crystal, symmetry, case, theory, result
Zr0.75Sc0.25Ge2, "Cmcm, #63", random mixed crystal, r2SCAN meta-GGA, atomic volume 18 Å³/atom
Sm(NH2SO3)3·2H2O (01-1), "P-1, #2", "terminated by O (out of HO), with H, H (out of HO) and O beneath", r2SCAN+rVV10, outward relaxation of surface O atoms relative to the slab center 0.02 Å